[DFT (r2SCAN)] Hf₂MoIr [P4/mmm]: states at the Fermi level = 0.67 per eV per atom